Simulation summary

CrWCl$_{6}$ (P$\bar{3}$1m) | DFT (r2SCAN) | magnetic polarization (J = μ_0M) from r2SCAN: 0.00 T
tetragonal Mn2Sb (P4/nmm) | DFT (r2SCAN) | magnetic polarization (J = μ_0M) from r2SCAN: 0.18 T
WCo$_{5}$P$_{3}$ (Amm2) | DFT (r2SCAN) | magnetic polarization (J = μ_0M) from r2SCAN: 0.43 T
K2NaFeF6 (Fm-3m) | DFT (r2SCAN) | magnetic polarization (J = μ_0M) from r2SCAN: 0.00 T